Computed values

formula; case; functional; remark; result
freestanding (-101)-oriented monoclinic HfO2 (P21/c) thin film with a thickness of 8 cation layers; surface loading of 3 H2O for every 35 Å² of each face; r²SCAN+rVV10; "not checked against measurements; sensitive to the arrangement of H"; "average bond length of 3-fold cation-coordinated OH at the termination with the lower vacuum level 2.29 angstrom; mean net charge per OH from Bader analysis (bound to 3 cations, lower-vacuum-level face) -0.70 e; average cation–H2O bond length for H2O coordinated to 1 cation on the lower-vacuum-level face 2.25 angstrom; mean net charge per H2O from Bader analysis (bound to 1 cation, lower-vacuum-level face) -0.02 e"
free-standing (101) slab of tetragonal (P42/nmc) Hf0.5Zr0.5O2 with 5 cation layers; indices defined for lattice constants 3.6, 3.6, 5.2 Å, hafnium and zirconium occupying alternate planes, double-sided adsorption with 6 H2O per side in a 45 Å² cell; r²SCAN+rVV10; "not checked against measurements; some molecules are loosely bound and turn easily; sensitive to the arrangement of H"; "average bond length of 3-fold cation-coordinated OH at the termination with the lower vacuum level 2.35 angstrom; mean net charge per OH from Bader analysis (bound to 3 cations, lower-vacuum-level face) -0.72 e; mean Bader charge of H2O bound to no cations (at the face with the lower vacuum level) 0.00 e; average cation–H2O bond length for H2O coordinated to 1 cation on the lower-vacuum-level face 2.53 angstrom; mean net charge per H2O from Bader analysis (bound to 1 cation, lower-vacuum-level face) -0.02 e"